2H-molybdenum(IV) telluride (P63/mmc, #194) by rev-vdW-DF2 (remark: doubtful) -> hole mass (harmonic mean over directions) 1.512 m_e
yttrium gallium aluminum nitride YGaAlN3 (P21, #4) by rev-vdW-DF2 -> hole mass (harmonic mean over directions) 1.371 m_e
W2SSe3 (P21/m, #11), sheet, layer number N = 1 by GLLB-SC -> hole mass (harmonic mean over directions) 0.445 m_e
Sr4Se3S (Pm-3m, #221) by r2SCAN+D3(BJ) -> hole mass (harmonic mean over directions) 0.474 m_e, shear modulus (Hill average) 32.38 GPa, Young's modulus (Hill average) 79.46 GPa, highest zone-centre vibration of the computed cell 176.5 cm⁻¹, energy of mixing from SrSe and SrS in the Fm-3m structure 10.32 meV/atom, Poisson's ratio (Hill average) 0.227
Ga4Al2SbAs5 (Cm, #8) by r2SCAN meta-GGA -> hole mass (harmonic mean over directions) 0.155 m_e
orthorhombic germanium(II) selenide by GLLB-SC (remark: doubtful) -> hole mass (harmonic mean over directions) 0.363 m_e
Hf4Sn2SiGeO16 (P-4m2, #115) by DFT (PBE) -> hole mass (harmonic mean over directions) 1.544 m_e
Zn2Sn2AsP3 (C2, #5) by r2SCAN meta-GGA -> hole mass (harmonic mean over directions) 0.184 m_e, highest zone-centre vibration of the computed cell 344.1 cm⁻¹, energy of mixing from ZnSnAs2 and ZnSnP2 in the I-42d structure 2.679 meV/atom
Na3BiO4 (P2/c) by DFT (PBE) (remark: doubtful) -> hole mass (harmonic mean over directions) 2.651 m_e
α-gallium monotelluride by DFT-LDA -> hole mass (harmonic mean over directions) 0.296 m_e; vs measured: hole mass = 1.34 m_e (monoclinic)
In6Se5S (Cm, #8), sheet, 2 ML by r2SCAN+rVV10 -> hole mass (harmonic mean over directions) 2.427 m_e
PbF4 (I4/mmm) by r2SCAN+rVV10 (remark: doubtful) -> hole mass (harmonic mean over directions) 3.575 m_e
Cs8Mg4Sb3AsI4 (P1, #1) by DFT-LDA (remark: doubtful) -> hole mass (harmonic mean over directions) 1.148 m_e
Ga6AlInN8 (Cm) by r2SCAN meta-GGA -> hole mass (harmonic mean over directions) 0.590 m_e, energy of mixing from Ga3AlN4 and Ga3InN4 in the Cm structure 6.273 meV/atom
Cd2Al3GaSe8 (C2) by r2SCAN meta-GGA -> hole mass (harmonic mean over directions) 0.474 m_e, energy of mixing from CdGa2Se4 and CdAl2Se4 in the I-4 structure 0.513 meV/atom
ZnGeO2 (Pm, #6) by DFT-LDA (remark: doubtful) -> hole mass (harmonic mean over directions) 3.201 m_e
Zn2SnSiN4 (Pc) by DFT (PBEsol) (remark: doubtful) -> hole mass (harmonic mean over directions) 0.906 m_e
indium aluminum phosphide In3AlP4 (Amm2, #38) by DFT (PBE) -> hole mass (harmonic mean over directions) 0.205 m_e
Li3AgH4F8 (R-3m) by DFT (PBEsol) (remark: doubtful) -> hole mass (harmonic mean over directions) 6.707 m_e
3R-tungsten(IV) sulfide, sheet, layer number N = 1 by GLLB-SC -> hole mass (harmonic mean over directions) 0.411 m_e
SnSi5C6 (Cm, #8) by DFT (PBE) (remark: doubtful) -> hole mass (harmonic mean over directions) 0.725 m_e
MoSSe (C2/m, #12), sheet, 2 ML by PBE+D3(BJ) -> hole mass (harmonic mean over directions) 1.199 m_e
BiSbSeTe2 (R3m, #160), sheet, 2 ML by PBE+D3(BJ) (remark: doubtful: differences from other cells or methods may come from unequal k-meshes, smearings or other settings) -> hole mass (harmonic mean over directions) 0.245 m_e
indium gallium selenide InGaSe2 (P63mc, #186) by PBE+D3(BJ) -> hole mass (harmonic mean over directions) 0.144 m_e, shear modulus (Hill average) 16.55 GPa, Young's modulus (Hill average) 41.74 GPa, elastic constant C11 75.44 GPa, elastic constant C12 22.47 GPa